Computed values

| Formula | Case | Functional | Remark | Mean abs(C_Q) of ⁷¹Ga for 7 sites with Ga as that atom [MHz] | Minimum absolute ⁷¹Ga quadrupolar coupling constant C_Q among 7 sites where that atom is Ga [MHz] | ⁷¹Ga QCC magnitude (C_Q), max. of 7 sites where the metal is Ga [MHz] | ⁷¹Ga NMR C_Q magnitude spread (1σ, 7 sites where that atom is Ga) [MHz] |
|---|---|---|---|---|---|---|---|
| low-density non-crystalline InGaZnO4 (mass density 5.53 g/cm³) | metal with a share of the trapped electrons at interstitial H (charge -1; with two electrons trapped on metals) | LAK on r2SCAN geometries | such values missed their lab check; a learned potential made the glass; some sites may ionize in a larger cell; most sites include a lasting rearrangement of the glass; most sites are probably less stable than at charge +1 | 30.6 | 15.6 | 59.2 | 15.7 |